{"compound": "a free-standing (010) film of 6 cation layers cut from monoclinic (P21/c) HfO2", "system": "at +3% biaxial strain, bare", "method": "r2SCAN+rVV10", "remark": "not checked against measurements", "avg. bond length of surface O (CN = 2) [angstrom]": 2.00, "⟨q_Bader⟩ of surface O_2c [e]": -1.25, "avg. bond length of surface O (CN = 4) [angstrom]": 2.25, "⟨q_Bader⟩ of surface O_4c [e]": -1.38}
{"compound": "a free-standing (100) film of 6 cation layers cut from monoclinic (P21/c) ZrO2", "system": "in-plane lattice relaxed, with areas as cut, bare", "method": "r2SCAN+rVV10", "remark": "not checked against measurements", "avg. bond length of surface O (CN = 2) [angstrom]": 1.98, "⟨q_Bader⟩ of surface O_2c [e]": -1.21, "avg. bond length of surface O (CN = 4) [angstrom]": 2.25, "⟨q_Bader⟩ of surface O_4c [e]": -1.39}
{"compound": "t-Hf0.5Zr0.5O2 (101) slab in vacuum (P42/nmc, 5 cation layers)", "system": "indexed on a 3.6 × 3.6 × 5.2 Å cell, Hf and Zr in alternate planes, 1×2 cell, bare", "method": "r2SCAN+rVV10", "remark": "not checked against measurements", "average metal–oxygen bond distance for O bonded to 2 cations on the side with the lower vacuum level [angstrom]": 2.03, "average QTAIM atomic charge of O coordinated to 2 cations at the surface with the lower vacuum level [e]": -1.27, "average metal–oxygen bond distance for O bonded to 3 cations on the side with the lower vacuum level [angstrom]": 2.19, "average QTAIM atomic charge of O coordinated to 3 cations at the surface with the lower vacuum level [e]": -1.34, "average metal–oxygen bond distance for O bonded to 4 cations on the side with the lower vacuum level [angstrom]": 2.20, "average QTAIM atomic charge of O coordinated to 4 cations at the surface with the lower vacuum level [e]": -1.34}
{"compound": "substrate-free TiO2 film (tetragonal rutile, P42/mnm) with (001) orientation and 5 layers of cations", "system": "bare", "method": "r2SCAN+rVV10", "remark": "not checked against measurements", "avg. bond length of surface O (CN = 2) [angstrom]": 1.89, "⟨q_Bader⟩ of surface O_2c [e]": -1.14}
{"compound": "a free-standing (001) film of 3 cation layers cut from θ (C2/m) Al2O3", "system": "indexed on a 11.8 × 2.9 × 5.6 Å cell, bare", "method": "r2SCAN+rVV10", "remark": "not checked against measurements", "mean d(M–O_2c) on the higher-E_vac face [angstrom]": 1.71, "avg. O Bader charge (bound to 2 cations, higher-E_vac face) [e]": -1.61, "mean d(M–O_3c) on the higher-E_vac face [angstrom]": 1.80, "avg. O Bader charge (bound to 3 cations, higher-E_vac face) [e]": -1.68}